Computed values

## zinc-blende ZnSe (F-43m), N on Se's site next to N on Se's site
hybrid DFT (HSE06) results
metastable (−2/−1) thermodynamic transition level above the valence band edge: 0.76 eV
metastable (−2/−1) thermodynamic transition level below the conduction band edge: 1.65 eV

## copper indium gallium sulfide (Cu₂InGaS₄) (I4̄, tetragonal), point defect Mg(Ga), at the chemical potential limit most favorable to the defect
r2SCAN with HSE06 band edges results
defect formation enthalpy with the Fermi energy at midgap: 0.22 eV

## diamond (C), V(C)–Be(C) center
hybrid DFT (HSE06) results
remark: Be_C–v_C(-3) may not be converged
(−3/−2) thermodynamic transition level above the valence band edge: 4.91 eV
(−3/−2) thermodynamic transition level below the conduction band edge: 0.40 eV

## tantalum cobalt arsenide (Ta₄Co₅As₅) (I4̄, tetragonal), point defect V(As), growth environment most conducive to this defect, lattice site 2c (0, 0.5, 0.25)
r2SCAN with HSE06 band edges results
remark: further charges may be stable
ΔE_f(q = +1) with the Fermi energy at the VBM: 3.21 eV
ΔE_f(q = 0) with the Fermi energy at the VBM: 4.40 eV
ΔE_f(q = -1) with the Fermi energy at the VBM: 5.76 eV
ΔE_f(q = -2) with the Fermi energy at the VBM: 7.35 eV

## CoPd₂Pt intermetallic (P4mm, tetragonal), (100) surface plane, terminated by a half-occupied layer of PdPt over CoPd
DFT (r2SCAN) results
surface energy γ: 1.9 J/m^2

## C₆H₆CuN₈O₄ (P2₁/c, monoclinic), (001) surface plane, terminated by N (out of ON₂) over N, CH, ON (out of ON₂) and N
r2SCAN+rVV10 results
surface energy γ: 0.5 J/m^2

## Co3InSnS2 (R-3m), (01-15) surface, ending in half a plane of CoSn over S, from the bulk band edges
DFT (r2SCAN) results
valence band maximum below the vacuum level: 4.7 eV

## Th₆Mg₂₃ intermetallic (Fm3̄m, cubic), (110) surface plane, terminated by a half-occupied layer of Mg over 2 Mg
DFT (r2SCAN) results
outward relaxation of surface Mg atoms relative to the slab center: -0.17 Å

## iron gallium silicide (Fe₆GaSi) (P4/mmm, tetragonal), point defect V(Fe)⁰, under Fe-rich growth conditions, 1a site at x = 0, y = 0, z = 0
DFT (r2SCAN) results
defect formation energy (no ionic relaxation): 1.15 eV
net magnetic moment change Δμ: -1.3 μ_B

## lanthanum palladium oxide (La₂Pd₂O₅) (P4₂/m, tetragonal), point defect V(O), Wyckoff 2e, x = 0, y = 0, z = 0.25
hybrid DFT (HSE06) results
remark: further charges may be stable
(+1/+2) thermodynamic transition level above the valence band edge: 2.12 eV
(+1/+2) thermodynamic transition level below the conduction band edge: 0.75 eV

## indium gallium oxide (InGa₇O₁₂) (P1̄, triclinic), paired Ga-on-In and In-on-Ga antisites, charge: 0
DFT (r2SCAN) results
energy required to interchange two atoms on nearby lattice sites: 0.19 eV

## CaFe2O4-type SrY₂O₄, point defect V(O), on the 4c site with fractional coordinates (0.49, 0.25, 0.28)
r2SCAN with HSE06 band edges results
remark: further charges may be stable
unpaired electron count at charge +2: 0.00
unpaired electron count at charge +1: 1
unpaired electron count at charge 0: 0.00

## ZnInGaO4 (R3m), K on Zn's site
r2SCAN with HSE06 band edges results
remark: further charges may be stable
(−1/0) thermodynamic transition level above the valence band edge: 1.02 eV
(−1/0) thermodynamic transition level below the conduction band edge: 1.99 eV

## Ce₅Tl₃ intermetallic (I4/mcm, tetragonal), (101) surface plane, terminated by Ce over Tl
DFT (r2SCAN) results
mean of the two principal surface stresses (tension positive): 0.4 N/m

## Ba2ZnO3 (C2/c), N on O's site, site 4e at 0 0.41 0.25
r2SCAN with HSE06 band edges results
luminescence band width at 300 K for capture of an electron by the defect with charge 0: 0.50 eV

## tin germanide (Sn₃Ge) (P4̄m2, tetragonal), dilute point defect B(Ge)
DFT (r2SCAN) results
remark: with a chemical potential of 0.0 eV for the replaced atom
E_sol relative to the pure solute element: 1.48 eV